Calculated properties

We ran r²SCAN on Cl at a vacancy trap on the Mo sublattice of hexagonal MoP in P6̄m2 (Cl next to 2 Mo and 6 P) and found that its minimum Cl-Mo distance is 2.37 angstrom, its minimum Cl-P distance is 2.47 angstrom and its Cl–vacancy distance (vacancy on the nearest ideal Mo site) is 1.18 angstrom.